First-principles data

Compound	Space group	Theory	Result
In3Sc3B2N8	P3m1	MACE-MPA-0 (machine-learned potential)	E_form -0.44 eV atom⁻¹
GaSc2InN4	P4/mmm	SevenNet-0 (machine-learned potential)	Voigt–Reuss–Hill shear modulus 106.9 GPa; polycrystalline Young's modulus (Hill) 272.7 GPa; elastic constant C11 333.1 GPa; elastic constant C12 131.5 GPa; elastic constant C13 138.7 GPa; elastic constant C33 340.2 GPa